{"formula": "MoPt2-type Ni2V", "case": "biaxially strained by -1.5% in the (100) plane, cell otherwise fixed", "xc": "r2SCAN", "mean distance to the nearest neighbour [Å]": 2.464, "shortest distance from V to its first shell of neighbours [Å]": 2.465, "longest distance from V to its first shell of neighbours [Å]": 2.506}
{"formula": "Ni3Ru", "sg": "Pmmn", "case": "under +1.12% shear between [001] and [100]", "xc": "PBEsol", "mean distance to the nearest neighbour [Å]": 2.481, "shortest distance from Ru to its first shell of neighbours [Å]": 2.489, "longest distance from Ru to its first shell of neighbours [Å]": 2.522}
{"formula": "BaHI (barium hydride iodide)", "sg": "P4/nmm", "case": "under +1.12% shear between [100] and [001]", "xc": "LDA", "mean distance to the nearest neighbour [Å]": 2.893, "shortest distance from H to its first shell of neighbours [Å]": 2.640, "longest distance from H to its first shell of neighbours [Å]": 2.650}
{"formula": "Zn2CdMgO4", "sg": "P3m1", "case": "biaxially strained by -1.5% in the (0001) plane, cell otherwise fixed", "xc": "PBE", "mean distance to the nearest neighbour [Å]": 1.998, "shortest distance from Mg to its first shell of neighbours [Å]": 1.973, "longest distance from Mg to its first shell of neighbours [Å]": 1.994}
{"formula": "GaPtMn2", "sg": "Pmmm", "case": "[010] axis strained by +2%, remaining dimensions unchanged", "xc": "PBEsol", "mean distance to the nearest neighbour [Å]": 2.623, "shortest distance from Mn to its first shell of neighbours [Å]": 2.621, "longest distance from Mn to its first shell of neighbours [Å]": 2.748}
{"formula": "TiPbBr6", "case": "2D sheet, uniaxial strain of +0.8% parallel to the shortest primitive vector", "xc": "LDA", "mean distance to the nearest neighbour [Å]": 2.542, "height between the outermost atoms [Å]": 2.952, "shortest distance from Ti to its first shell of neighbours [Å]": 2.486, "longest distance from Ti to its first shell of neighbours [Å]": 2.491, "transverse strain in the plane [%]": -0.572}
{"formula": "Al4In2PAs5", "sg": "P3m1", "case": "under +3.6% shear between [1-100] and [11-20]", "xc": "PBEsol", "mean distance to the nearest neighbour [Å]": 2.646, "shortest distance from Al to its first shell of neighbours [Å]": 2.557, "longest distance from Al to its first shell of neighbours [Å]": 3.241}
{"formula": "trigonal GST-147", "case": "biaxially strained by +2.4% in the (0001) plane, cell otherwise fixed", "xc": "r²SCAN+rVV10", "mean distance to the nearest neighbour [Å]": 3.042, "shortest distance from Sb to its first shell of neighbours [Å]": 3.027, "longest distance from Sb to its first shell of neighbours [Å]": 3.211}